Computed values

2H-WSe$_{2}$ (P6$_{3}$/mmc), tantalum–chlorine complex (Ta$_{\mathrm{W}}$–Cl$_{\mathrm{Se}}$), 2H polytype, at the measured lattice, charge 0, atom: Se with 2 W at 2.53 Å and 1 Ta at 2.56 Å, 2.6 Å from the defect / r2SCAN ΔSCF (remark: such values missed their lab check, which had only other elements) / core-level Se 3d binding-energy shift (relative to the perfect crystal) -0.22 eV / initial-state part of the Se 3d shift (relative to the perfect crystal) -0.25 eV / final-state (screening) part of the Se 3d shift (relative to the perfect crystal) 0.03 eV
amorphous In-Ga oxide (In:Ga = 3:1), O atom (bonded to 4 In at 2.08 to 2.48 Å), defect-free, quenched sample 5 / LAK on r2SCAN geometries (remark: such values missed their lab check; a learned potential made the glass) / quadrupole coupling C_Q of ¹⁷O 3.02 MHz
fluorinated monoclinic ZrO$_{2}$($\bar{1}$11) with 18.0 × 10¹⁴ F atoms/cm², recoil ejection of F from the surface, single recoil event of 7.175 eV, outermost F knocked outward at 0° to the surface normal, 1 F-Zr bond to the substrate, 1.33 nm² supercell at 0 K / r2SCAN molecular dynamics / force pulling the F back (at 6.56 fs) 3.93 eV/Å / force pulling the F back (at 14.32 fs) 3.04 eV/Å / force pulling the F back (at 22.14 fs) 2.22 eV/Å / force pulling the F back (at 33.57 fs) 1.37 eV/Å / force pulling the F back (at 47.31 fs) 0.66 eV/Å / force pulling the F back (at 62.81 fs) 0.24 eV/Å
antipolar orthorhombic (Pbca) ZrO2 with Nd on 6.25% of the cation sites and compensating vacancies on 1.56% of the O sites, clamped to the polar phase's (111) plane at +2% biaxial strain, in its own lowest orientation, one quasi-random Zr30Nd2O63 cell / LDA (remark: not checked against measurements; 4f levels left out) / theoretical band gap (counting any defect levels) 3.6 eV
bare Au(111), ordered monolayer of the phosphonic acid C18H39O3P (R-PO(OH)2 → RPO3* + H2, R = octadecyl) / BEEF-vdW on rev-vdW-DF2 geometries (remark: not checked against measurements; without the herringbone reconstruction; a small difference, which magnifies errors) / reaction energy per added molecule (on going from 3.43 to 3.92 per nm², negative if favourable) 1.5 eV / reaction energy per added molecule (on going from 3.92 to 4.58 per nm², negative if favourable) 1.6 eV
gaseous CH2FCl, name: chlorofluoromethane / G0W0@ωB97X-D3(BJ)//ωB97X-D3(BJ) / binding energy of occupied level 7 (counted from the highest, with levels of like energy grouped) 18.4 eV
TaN (P-6m2), interstitial Br, most stable site, Br takes a site of N and pushes that atom out, Br next to 6 N and 6 Ta, host N displaced off the lattice sites, Br taken from HBr with release of H2 / PBEsol on rescaled r2SCAN geometries (remark: not checked against measurements; the small cell strains the interstitial, raising its energy) / solution energy (without zero-point energy) 11.89 eV / solution energy (with zero-point energy from r2SCAN) 11.92 eV
loss of one F atom from adsorbed RhF$_{6}$ to the Rh(111) surface, leaving RhF$_{5}$* and F*, at a C$_{2}$H$_{5}$ precoverage of 5.0 per nm², surface cell area 1.01 nm² / optB88-vdW//rev-vdW-DF2 (remark: the same calculation in rev-vdW-DF2 missed its lab check on clean surfaces' barriers) / activation barrier from the adsorbed reactant 0.99 eV